- Ga2ScAlO6 in P4/mmm: PBEsol mass per unit volume 4.481 g cm⁻³, mean nearest-neighbour (NN) spacing 1.990 Å, lattice parameter a 3.816 Å, c 7.820 Å, ⟨d_NN⟩ (Ga site, 12-fold coordination) 2.734 Å
- nickel monophosphide (NiP) in Cmcm: PBEsol mass per unit volume 6.305 g cm⁻³, mean nearest-neighbour (NN) spacing 2.265 Å, lattice parameter a 3.180 Å, b 9.364 Å, c 3.173 Å, ⟨d_NN⟩ (P site, 2-fold coordination) 2.282 Å
- cobalt blue (CoAl2O4), uniaxial strain ε = -2.4% along [110]: LDA mass per unit volume 4.619 g cm⁻³, mean nearest-neighbour (NN) spacing 1.893 Å, shortest bond length from O to its first coordination sphere 1.882 Å, longest O–neighbour distance in the first coordination sphere 1.919 Å, average lateral strain 0.722 %; vs experiment: unstrained CoAl2O4 (spinel, Fd-3m): density 4.5 g/cm³ (X-ray density)
- BaAl2RuO6 in P21/m: PBEsol mass per unit volume 4.532 g cm⁻³, mean nearest-neighbour (NN) spacing 1.855 Å, lattice parameter a 4.986 Å, b 10.18 Å, c 5.619 Å, conventional-cell β 93.44 deg